Computed values

Formula  Case  Method  Remark  Result
hydroxylated rutile SnO2 (110) surface (4.7 terminal OH/nm², 4.7 bridging OH/nm²) after Br substitution of 7.0 OH/nm²  reaction OH(surface) + 1/2 Br2(g) → Br(surface) + 1/2 O2(g) + 1/2 H2(g), 1.29 nm² cell  rev-vdW-DF2//r²SCAN+rVV10  not checked against measurements; sensitive to the slab's thickness  mean differential reaction energy over the range from zero to this coverage 1.84 eV
O-precovered W(110) (θ_O = 0.5 ML, 2×1, threefold hollows) after F adsorption to a coverage of 10.6 nm⁻²  reaction 1/2 F2(g) → F(surface), 1.13 nm² cell  RPBE//r²SCAN+rVV10  r2SCAN+rVV10 missed its lab check; a rebuilt layer, which a real surface needn't reach  mean differential reaction energy over the range from zero to this coverage -3.18 eV; average ΔE of reaction over the coverage range from 7.1 per nm² to the present coverage -3.14 eV
silicon (111) surface, initially bare with a (2×2) adatom and rest-atom structure, with 5.2 × 10¹⁴ I atoms/cm² adsorbed  reaction I(g) → I(surface), 1.53 nm² cell  RPBE//r²SCAN+rVV10  r2SCAN+rVV10 missed its lab check on metals; a rebuilt layer, which a real surface needn't reach  mean differential reaction energy over the range from zero to this coverage -2.40 eV
initially bare tetragonal SrTiO3(001), TiO2-ended, after replacing 14.9 O per nm² by S  reaction O(surface) + H2S(g) → S(surface) + H2O(g), 1.21 nm² cell  r²SCAN+rVV10  not checked against measurements; a rebuilt layer, which a real surface needn't reach  mean differential reaction energy over the range from zero to this coverage 0.25 eV; average ΔE of reaction over the coverage range from 9.9 per nm² to the present coverage 0.44 eV
F adsorbed on clean Ag(100), coverage 18.1 nm⁻²  reaction 1/2 F2(g) → F(surface), 1.33 nm² cell  r²SCAN+rVV10  this method missed its lab check; a rebuilt layer, which a real surface needn't reach  mean differential reaction energy over the range from zero to this coverage -2.66 eV; average ΔE of reaction over the coverage range from 12.0 per nm² to the present coverage -2.55 eV
F-substituted H/4H-SiC(000-1) (one H atop each outermost C, 9.2 H per nm² replaced)  reaction H(surface) + HF(g) → F(surface) + H2(g), 0.98 nm² cell  rev-vdW-DF2//r²SCAN+rVV10  r2SCAN+rVV10 missed its lab check on metals; a rebuilt layer, which a real surface needn't reach; on the hexagonally stacked one of this polytype's two terraces; this coverage is unstable against its neighbours, or a lower structure was missed  mean differential reaction energy over the range from zero to this coverage 0.22 eV; average ΔE of reaction over the coverage range from 6.1 per nm² to the present coverage -0.17 eV
initially bare GaN(10-10), after adsorbing 12.2 Cl per nm²  reaction HCl(g) → Cl(surface) + 1/2 H2(g), 0.99 nm² cell  RPBE//r²SCAN+rVV10  not checked against measurements; a rebuilt layer, which a real surface needn't reach  mean differential reaction energy over the range from zero to this coverage -0.08 eV
F adsorbed on clean Nb(110), coverage 26.1 nm⁻²  reaction F(g) → F(surface), 0.92 nm² cell  RPBE//r²SCAN+rVV10  r2SCAN+rVV10 missed its lab check; a rebuilt layer, which a real surface needn't reach  mean differential reaction energy over the range from zero to this coverage -4.83 eV
O adsorbed on clean Au(111), coverage 20.6 nm⁻²  reaction H2O(g) → O(surface) + H2(g), 0.87 nm² cell  rev-vdW-DF2//r²SCAN+rVV10  r2SCAN+rVV10 missed its lab check; a rebuilt layer, which a real surface needn't reach  mean differential reaction energy over the range from zero to this coverage 2.26 eV
S adsorbed on clean Al(100), coverage 0.8 nm⁻²  reaction 1/2 S2(g) → S(surface), 1.27 nm² cell  rev-vdW-DF2//r²SCAN+rVV10  r2SCAN+rVV10 missed its lab check  mean differential reaction energy over the range from zero to this coverage -2.47 eV
rearranged form of fluorinated α-Al2O3(1-102), with terminal F and bridging F, after replacing 0.8 O per nm² by 2 F each  reaction O(surface) + 2 HF(g) → 2 F(surface) + H2O(g), 1.22 nm² cell  RPBE//r²SCAN+rVV10  not checked against measurements; a rebuilt layer, which a real surface needn't reach  mean differential reaction energy over the range from zero to this coverage -0.66 eV
S adsorbed on clean Rh(100), coverage 10.5 nm⁻²  reaction S(g) → S(surface), 1.15 nm² cell  RPBE//r²SCAN+rVV10  r2SCAN+rVV10 missed its lab check; a rebuilt layer, which a real surface needn't reach; r2SCAN+rVV10's magnetism here may be an artefact  mean differential reaction energy over the range from zero to this coverage -4.42 eV
S-exchanged, initially bare MgO(100) (5.7 O nm⁻² replaced)  reaction O(surface) + H2S(g) → S(surface) + H2O(g), 1.41 nm² cell  r²SCAN+rVV10  not checked against measurements; a rebuilt layer, which a real surface needn't reach  mean differential reaction energy over the range from zero to this coverage 0.73 eV; average ΔE of reaction over the coverage range from 2.8 per nm² to the present coverage 1.12 eV
initially bare Ru(10-10), after adsorbing 2.2 H per nm²  reaction H(g) → H(surface), 0.92 nm² cell  r²SCAN+rVV10  this method missed its lab check; its electronic state is in doubt; r2SCAN+rVV10's magnetism here may be an artefact  mean differential reaction energy over the range from zero to this coverage -2.97 eV
H/GaAs(110) with 4.4 H atoms nm⁻² adsorbed on the originally clean surface  reaction 1/2 H2(g) → H(surface), 1.35 nm² cell  HSE06//r²SCAN+rVV10  r2SCAN+rVV10 missed its lab check on metals  mean differential reaction energy over the range from zero to this coverage -0.13 eV; average ΔE of reaction over the coverage range from 3.0 per nm² to the present coverage -0.21 eV
initially clean monoclinic WO3(001) with 1.8 HF per nm² adsorbed  reaction HF(g) → HF(surface, split or whole), 1.08 nm² cell  HSE06//r²SCAN+rVV10  not checked against measurements  mean differential reaction energy over the range from zero to this coverage -0.62 eV; average ΔE of reaction over the coverage range from 0.9 per nm² to the present coverage -0.76 eV